r²SCAN+rVV10 run on CaSnS2 in Cmcm finished: E_f = -1.43 eV per atom
HSE06 run on BaAu2SiSe4 in I222 finished: theoretical VBM–CBM gap = 1.36 eV
r2SCAN run on Ta5OsSi3 in P63/mcm finished: theoretical VBM–CBM gap = 0.00 eV
r2SCAN run on ZrCu2Be3 in Cmmm finished: mean atomic volume = 11.6 Å3/atom
PBE run on Ag2TeO3 in P-3 finished: crystal density = 6.56 g/cm3, E_hull (compound itself excluded from the hull) = 120 meV atom⁻¹, E_coh per atom = 3.26 eV per atom
PBE run on Pb4O(SO4)3 in I-4 finished: E_f = -1.34 eV per atom
r2SCAN run on K2RuSbO6 in P23 finished: mean atomic volume = 14.5 Å3/atom
r2SCAN run on h-ZrRuP finished: mean atomic volume = 15.2 Å3/atom
PBEsol run on MgTa3C4 in R-3m finished: mean atomic volume = 11.2 Å3/atom
r2SCAN run on CaCoO3 in Pnma finished: crystal density = 4.88 g/cm3, E_coh per atom = 5.02 eV per atom
r2SCAN run on MnP-type IrSi in Pnma finished: net spin moment = 0.00 Bohr magnetons per atom
r2SCAN run on Au3In2 in P-3m1 finished: net spin moment = 0.00 Bohr magnetons per atom
r2SCAN run on Ca2ZnBi2 in Pmma finished: mean atomic volume = 29.8 Å3/atom
r2SCAN run on Na4CuMn5O10 in C2/m finished: net spin moment = 0.00 Bohr magnetons per atom
HSE06 run on Cu2SiSe3 in Cmc21 finished: theoretical VBM–CBM gap = 1.75 eV
G0W0 with the Bethe-Salpeter equation (from r²SCAN) run on Ba2CaB6O12 in R-3m finished: lowest G₀W₀-BSE excitation energy at Q = 0 = 7.21 eV, theoretical electron–hole binding energy counted in the optical gap E_opt = 0.98 eV
r2SCAN run on ZrTiCr4 in P63mc finished: E_f = 0.17 eV per atom
r2SCAN run on LuGa3 in Pm-3m finished: crystal density = 8.84 g/cm3, E_hull (compound itself excluded from the hull) = -28 meV atom⁻¹, E_coh per atom = 3.71 eV per atom, electronic DOS g(E_F) = 0.41 per eV per atom
PBE run on CsNaO in P4/nmm finished: theoretical minimum vertical gap between the valence and conduction bands = 0.93 eV
HSE06 run on Na2Te7 in R-3 finished: theoretical minimum vertical gap between the valence and conduction bands = 0.68 eV, theoretical band-gap energy (incl. SOC) = 0.56 eV
r2SCAN run on Li2BeTiO4 in C2221 finished: mean atomic volume = 10.0 Å3/atom
r2SCAN run on B2O3 in Fdd2 finished: crystal density = 2.16 g/cm3, E_hull (compound itself excluded from the hull) = 36 meV atom⁻¹, E_coh per atom = 6.69 eV per atom [measured: B2O3 (amorphous, vitreous): density 1.81 g/cm³; B2O3 (hexagonal, P3121): cohesive energy 6.4718 eV per atom (0 K)]
PBE0 run on ZnF2 in P3221 finished: theoretical minimum vertical gap between the valence and conduction bands = 7.26 eV, crystal density = 2.89 g/cm3, E_hull (compound itself excluded from the hull) = 103 meV atom⁻¹ [measured: ZnF2 (P42/mnm): band gap 7.0 eV; ZnF2 (rutile, P42/mnm): density 4.96 g/cm³ (X-ray)]
r2SCAN run on VRu3IrBe3 in R-3m finished: E_f = -0.35 eV per atom
r2SCAN run on LaTiO2N in I212121 finished: net spin moment = 0.00 Bohr magnetons per atom
r²SCAN+D4 run on half-Heusler ZrRhBi finished: mean atomic volume = 21.7 Å3/atom
r2SCAN run on Sc2ZnSi2 in P4/mbm finished: G-modulus = 73.3 GPa, Young's modulus E = 177 GPa
r²SCAN+rVV10 run on Eu3AsCl3 in Pm-3m finished: mean atomic volume = 29.5 Å3/atom
a learned potential, harmonic, on a structure that the potential relaxed and DFT didn't run on Ag2BaO4 in Fmmm finished: minimum optical mode frequency at Γ from a machine-learning force field (MLFF, imaginary modes negative) = 82 1/cm, maximum phonon frequency at Γ from a machine-learned interatomic potential (no NAC) = 609 1/cm, lowest vibrational wavenumber among modes that double the unit cell (machine-learned force field, negative when imaginary) = 29 1/cm, frequency of the most unstable phonon mode with a machine-learned interatomic potential (negative, or 0 if all modes are stable) = 0 1/cm, upper limit of the phonon spectrum predicted by an ML potential = 696 1/cm, mean phonon frequency ⟨ω⟩ (MLIP) = 308 1/cm
r2SCAN run on Li8Tc6O25 in P1 finished: mean atomic volume = 12.4 Å3/atom
HSE06 run on Ag3VS4 in Pmn21 finished: theoretical VBM–CBM gap = 1.33 eV
r2SCAN run on ScCrF5 in C2/c finished: E_f = -3.57 eV per atom